Computed values

rev-vdW-DF2 + harmonic transition-state theory run on inward diffusion of N at the stepped Ru(10-15) surface, the most weakly bound atom of an adsorbed layer of 9.9 N atoms/nm² (10 per cell), with the others left on the surface, from its most stable site on the surface to that up to 2.15 Å deep (remark: not checked against measurements; metastable, as a structure with two adatoms bonded lies lower; rough, as the saddle is mainly a motion of other atoms; the saddle leads to a state with another adatom moved) finished: log₁₀ rate constant (s⁻¹) at 200 °C = -3.6, log₁₀ rate constant (s⁻¹) at 300 °C = -0.7, log₁₀ rate constant (s⁻¹) at 400 °C = 1.3
BEEF-vdW + harmonic transition-state theory on rescaled rev-vdW-DF2 geometries and vibrations run on inward diffusion of F at the Al-terminated γ-TiAl(110) surface, indices of the four-atom cell, the most weakly bound atom of an adsorbed layer of 10.2 F atoms/nm² (7 per cell), with the others left on the surface, from its most stable site on the surface to that up to 2.15 Å deep (remark: not checked against measurements; a lower route may have been missed; rough, as the saddle is mainly a motion of other atoms) finished: log₁₀ rate constant (s⁻¹) at 200 °C = -14.5, log₁₀ rate constant (s⁻¹) at 300 °C = -9.8, log₁₀ rate constant (s⁻¹) at 400 °C = -6.5
BEEF-vdW + harmonic transition-state theory on rescaled rev-vdW-DF2 geometries and vibrations run on B diffusion toward the bulk at the Cu(110) surface, 1.8 B atoms/nm², from the lowest-energy site within 2.15 Å below the surface to the lowest-energy site at a depth of 2.15–4.3 Å (remark: not checked against measurements; a host atom moved far off its site) finished: log₁₀ rate constant (s⁻¹) at 200 °C = 4.0, log₁₀ rate constant (s⁻¹) at 300 °C = 5.5, log₁₀ rate constant (s⁻¹) at 400 °C = 6.6
transition-state theory on r²SCAN+rVV10 run on borosilicate glass with four B to 15 Si (modelled as Si30B8O72), reaction Si-O + H2 → Si-H + H-O of one molecule with one Si-O bond, at one 1.63 Å bond picked as typical, with the attacked Si bonded to 4 O, and the leaving O to 2 Si at an angle of 124° to the bond (remark: not checked against measurements; the glass is a bond-switching model; may be several orders of magnitude too high; no tunnelling or back reaction) finished: decadic logarithm of the rate coefficient in s⁻¹ for a molecule in the site neighbouring the bond at 25 °C = -38.8, log10 per-bond rate (s⁻¹, equilibrated with 1 bar of gas, 25 °C) = -40.1
RPBE + harmonic transition-state theory on rescaled rev-vdW-DF2 geometries and vibrations run on N diffusion toward the bulk at the Ti(0001) surface, 1.9 N atoms/nm², from the lowest-energy site within 2.15 Å below the surface to the lowest-energy site at a depth of 2.15–4.3 Å (remark: the same calculation in rev-vdW-DF2 missed its lab check; magnetic, but relaxed without spin) finished: log₁₀ rate constant (s⁻¹) at 200 °C = -5.2, log₁₀ rate constant (s⁻¹) at 300 °C = -2.0, log₁₀ rate constant (s⁻¹) at 400 °C = 0.3
transition-state theory on r²SCAN+rVV10 run on amorphous HfAl2O5, reaction Hf-O + H2 → Hf-H + H-O of one molecule with one Hf-O bond, at one 2.09 Å bond picked for a low transition state, with the attacked Hf bonded to 6 O, and the leaving O to 2 Al and 1 Hf at angles of 99° and 111° to the bond (remark: not checked against measurements; a learned potential made the glass; other bonds change too; the search is unsure in glasses with a metal; includes the molecule's move from another atom, where it may react more easily; rough, as the saddle's unstable mode wasn't resolved; the attacked bond doesn't fully break; no tunnelling or back reaction) finished: decadic logarithm of the rate coefficient in s⁻¹ for a molecule in the site neighbouring the bond at 400 °C = 8.2, decadic logarithm of the rate coefficient in s⁻¹ for a molecule in the site neighbouring the bond at 900 °C = 9.7
transition-state theory on r²SCAN+rVV10 run on amorphous Al3O3N, reaction Al-N + H2 → Al-H + H-N of one molecule with one Al-N bond, at one 2.04 Å bond picked for a low transition state, with the attacked Al bonded to 1 O and 3 N, and the leaving N to 4 Al at angles of 107°, 110° and 112° to the bond (remark: not checked against measurements; a learned potential made the glass; other bonds change too; the search is unsure in glasses with a metal; no tunnelling or back reaction) finished: decadic logarithm of the rate coefficient in s⁻¹ for a molecule in the site neighbouring the bond at 400 °C = 8.2, log10 per-bond rate (s⁻¹, equilibrated with 1 bar of gas, 400 °C) = -3.6, decadic logarithm of the rate coefficient in s⁻¹ for a molecule in the site neighbouring the bond at 900 °C = 10.0, log10 per-bond rate (s⁻¹, equilibrated with 1 bar of gas, 900 °C) = 0.8
RPBE + harmonic transition-state theory on rescaled rev-vdW-DF2 geometries and vibrations run on penetration of atomic fluorine into the silicon-terminated (021) surface of ZrSi2, lattice axes ordered c < a < b, the least strongly bound of 4.9 F/nm² adsorbed atoms (3 per cell), the others staying on the surface, from its preferred surface site down to its preferred site in the top 2.58 Å (remark: not checked against measurements; the saddle leads to a state with another adatom moved) finished: log₁₀ rate constant (s⁻¹) at 200 °C = -27.9, log₁₀ rate constant (s⁻¹) at 300 °C = -20.9, log₁₀ rate constant (s⁻¹) at 400 °C = -16.0
transition-state theory on r²SCAN+rVV10 run on amorphous MgSiO3, reaction Mg-O + H2 → Mg-H + H-O of one molecule with one Mg-O bond, at one 2.03 Å bond picked as typical, with the attacked Mg bonded to 5 O, and the leaving O to 1 Si and 2 Mg at angles of 121° and 124° to the bond (remark: not checked against measurements; a learned potential made the glass; other bonds change too; may be several orders of magnitude too high; the search is unsure in glasses with a metal; no tunnelling or back reaction) finished: decadic logarithm of the rate coefficient in s⁻¹ for a molecule in the site neighbouring the bond at 25 °C = -19.8, log10 per-bond rate (s⁻¹, equilibrated with 1 bar of gas, 25 °C) = -33.1
RPBE + harmonic transition-state theory on rescaled rev-vdW-DF2 geometries and vibrations run on penetration of atomic nitrogen into the aluminum-terminated (100) surface of NiAl, N coverage 4.5 nm⁻² (3 per cell), least strongly bound atom, lowest-energy adsorption site → lowest-energy subsurface site (depth ≤ 2.15 Å), others stay on the surface (remark: not checked against measurements) finished: log₁₀ rate constant (s⁻¹) at 200 °C = -7.3, log₁₀ rate constant (s⁻¹) at 300 °C = -3.8, log₁₀ rate constant (s⁻¹) at 400 °C = -1.3
RPBE + harmonic transition-state theory on rescaled rev-vdW-DF2 geometries and vibrations run on outward diffusion of B at the stepped Ir(211) surface, 1.4 B atoms/nm², from its most stable site 2.15 to 4.3 Å deep to that up to 2.15 Å deep (remark: not checked against measurements) finished: log₁₀ rate constant (s⁻¹) at 200 °C = -3.5, log₁₀ rate constant (s⁻¹) at 300 °C = -0.6, log₁₀ rate constant (s⁻¹) at 400 °C = 1.5
BEEF-vdW + harmonic transition-state theory on rescaled rev-vdW-DF2 geometries and vibrations run on outward hopping of atomic N at the Rh(100) facet, weakest-bound of 6 N adatoms per supercell (10.4 atoms/nm²), from its preferred site 2.15 to 4.3 Å below the surface to its preferred subsurface site in the top 2.15 Å, others still adsorbed (remark: not checked against measurements; a whole plane shifted sideways, so it may depend on the slab's size) finished: log₁₀ rate constant (s⁻¹) at 200 °C = 5.6, log₁₀ rate constant (s⁻¹) at 300 °C = 6.9, log₁₀ rate constant (s⁻¹) at 400 °C = 7.8
transition-state theory on r²SCAN+rVV10 run on amorphous Zn2SiO4 network, reaction Zn-O + CH3OH → Zn-OCH3 + H-O of one molecule with one Zn-O bond, for one 1.94 Å bond chosen for a low-energy transition state, attacked Zn bonded to 4 O, leaving O bonded to 1 Si and 2 Zn at 91° and 164° to that bond (remark: not checked against measurements; a learned potential made the glass; other bonds change too; the search is unsure in glasses with a metal; includes the molecule's move from another atom, where it may react more easily; rough, as the saddle's unstable mode wasn't resolved; the attacked bond doesn't fully break; no tunnelling or back reaction) finished: decadic logarithm of the rate coefficient in s⁻¹ for a molecule in the site neighbouring the bond at 400 °C = 9.3, decadic logarithm of the rate coefficient in s⁻¹ for a molecule in the site neighbouring the bond at 900 °C = 10.6
BEEF-vdW + harmonic transition-state theory on rescaled rev-vdW-DF2 geometries and vibrations run on upward diffusion of subsurface nitrogen at the Si/Ti-terminated (0001) facet of Ti5Si3, least strongly bound atom of the N adlayer (10.4 nm⁻², 5 per cell), from its lowest-energy site within 2.15 Å below the surface to its lowest-energy adsorption site, other adatoms remaining on the surface (remark: not checked against measurements; metastable, as a structure with one of the layer's atoms under the surface lies lower; the highest saddle may be that of a move along the surface; rough, as the saddle is mainly a motion of other atoms) finished: log₁₀ rate constant (s⁻¹) at 200 °C = -21.3, log₁₀ rate constant (s⁻¹) at 300 °C = -15.3, log₁₀ rate constant (s⁻¹) at 400 °C = -11.1
transition-state theory on r²SCAN+rVV10 run on amorphous H12Si108 (a-Si:H, 10 at.% H), reaction Si-H + HCl → Si-Cl + H2 of one molecule with one Si-H bond, low-product site with a 1.5 Å Si–H bond, target Si bound to 1 H and 3 Si, leaving H bound to 1 Si (remark: not checked against measurements; a learned potential made the glass; may be several orders of magnitude too high; no tunnelling or back reaction) finished: decadic logarithm of the rate coefficient in s⁻¹ for a molecule in the site neighbouring the bond at 25 °C = -1.1
RPBE + harmonic transition-state theory on rescaled rev-vdW-DF2 geometries and vibrations run on penetration of atomic nitrogen into the aluminum-terminated (110) surface of Al3Ti, θ_N = 1.4 atoms/nm², lowest surface minimum → lowest subsurface minimum ≤ 2.15 Å deep (remark: not checked against measurements) finished: log₁₀ rate constant (s⁻¹) at 200 °C = 1.2, log₁₀ rate constant (s⁻¹) at 300 °C = 3.3, log₁₀ rate constant (s⁻¹) at 400 °C = 4.8